First-principles data

ErPt2 (Fd-3m) / PBEsol (remark: not the ground state) / density of states N(E) averaged over approximately EF ± 0.4 eV: 2.173 states/eV per atom / near-EF spin polarization: -72.34 % / largest local magnetic moment (spin contribution): 2.514 μ_B
NbTaScLuO8 (P2) / PBEsol (remark: doubtful) / electron effective mass m*: 2.25 m₀
InPtRh2(100) surface (I4/mmm), 4.0 Å film / MS-B86bl / WF: 4.63 eV
Ba3SnN (P63/mmc), neutral Ba vacancy, 30-atom cell / r²SCAN+rVV10 / density of states N(E) averaged over approximately EF ± 0.4 eV: 0.909 states/eV per atom
TlK2PO4(100) surface (Imm2), 8.5 Å film / r²SCAN / EA: 2.72 eV
Ni15SiAl16 (Fm-3m) / MS2 / density of states N(E) averaged over approximately EF ± 0.4 eV: 0.365 states/eV per atom
SnSi3C2Ge2 (P3m1), substitutional bismuth impurity at the silicon site (Bi_Si) (next to 3 C and 1 Ge), 1 in 12 / PBEsol+D3 / density of states N(E) averaged over approximately EF ± 0.4 eV: 0.119 states/eV per atom
hexagonal hafnium diboride, substitutional titanium impurity at the hafnium site (Ti_Hf), 1 in 8 / r²SCAN+SOC / density of states N(E) averaged over approximately EF ± 0.4 eV: 0.105 states/eV per atom
TiNb2Ru3 (P-3m1), (11-20) surface, 6.6 Å film / PBEsol / density of states N(E) averaged over approximately EF ± 0.2 eV: 0.734 states/eV per atom
Al3Fe4(001) surface (I4/mmm), 9.8 Å film / HSE06 / calculated energy band gap: 0.00 eV
TiHfN(001) surface (C2/m), 4.8 Å film / HSE06 (remark: doubtful: it includes the strain energy of another functional's geometry) / surface energy: 1.89 J m-2
CuAuZr (P-6m2) / EAM (force field) / lowest optical-branch frequency at the BZ center (negative for an imaginary mode): -38.33 cm^-1
Ga6RhLa (P4/mmm), neutral missing gallium atom (v_Ga) (5-fold site), 32-atom cell / PBEsol / density of states N(E) averaged over approximately EF ± 0.4 eV: 0.382 states/eV per atom
BiAg5Mg4(110) surface (P4/mmm), 7.1 Å film / HSE06 / calculated energy band gap: 0.00 eV
NiPd2Te2 (Ibam) / BEEF-vdW / density of states N(E) averaged over approximately EF ± 0.2 eV: 0.589 states/eV per atom
Sc3GaO6 (R-3), Cd substituting for Sc, 1 in 12 / r²SCAN+rVV10 / total spin moment ms of the cell: 1 μ_B / largest local magnetic moment (spin contribution): 0.266 μ_B